NaY2AgSe4 in P2/m, at 4 GPa
functional: PBEsol
mean electronic relative permittivity: 8.239
long-wavelength refractive index (mean over directions): 2.870